According to HSE06-D3//r2SCAN+rVV10, C<sub>2</sub>H<sub>4</sub> adsorption on the bare alpha-quartz SiO<sub>2</sub>(0001) slab capped by siloxane bridges (coverage 0.70 × 10¹⁴ cm⁻², molecular state) (remark: not checked against measurements) has a binding energy to the surface (negative if bound) of -0.22 eV.